When SnPSe (Immm) is calculated with r²SCAN, the density is 4.426 g/cm^3, the mean NN distance is 2.459 Å, the lattice constant a is 4.129 Å, the unit cell dimension b is 5.704 Å, the lattice parameter c is 14.57 Å and the mean distance between the tin site and the 8 closest atoms is 3.248 Å. We ran r²SCAN on In5P3As2 (I-4m2) and found that its bulk modulus B_0 is 64 GPa.